Simulation summary

compound	system	method	remark	result
Cl atom loss from gaseous ZrCl3(OAc) to form ZrCl2(OAc)	-	PBE0-D3(BJ)//ωB97X-D3(BJ)	not checked against measurements	bond cleavage energy at 0 K 4.67 eV
bare TiN(100) versus amorphous Si3N4 with 4.3 NH2 and 4.3 NH per nm²	initial uptake of (2,4-dimethylpentadienyl)(ethylcyclopentadienyl)ruthenium after the inhibitor butanal (100 Pa; a layer with a one-molecule gap in each cell wherever it stays), precursor at 10 Pa	transition-state theory on rev-vdW-DF2//r2SCAN+rVV10 (no better than guessing on published processes)	this method missed its lab check on sticking probabilities; first steps on ideal surfaces, not a film's selectivity; one patch of a glass that a learned potential made; the limits are for a further step that takes 1 s or no time; the slab has a lower form; this approach missed its lab check on selectivity; uptake on Si3N4 may be too low; uptake on TiN(100) may be too low	lower end of the estimated range of log10 of the TiN(100) versus Si3N4 uptake-rate ratio at 150 °C -49.1; upper bound of the log10 uptake-rate ratio of TiN(100) to Si3N4 at 150 °C -41.8